trifluorosulfonium tetrafluoroborate in P6_3mc, No. 186 was studied in the Bethe-Salpeter equation for an X-ray absorption spectrum (on r2SCAN's bands), where its BSE absorption cross-section at the first S K-edge peak equals 1.47 Mb.
Within the Bethe-Salpeter equation for an X-ray absorption spectrum (on r2SCAN's bands), SiSF8 in Cmm2, No. 35 is found to have a BSE absorption cross-section at the first S K-edge peak of 0.69 Mb.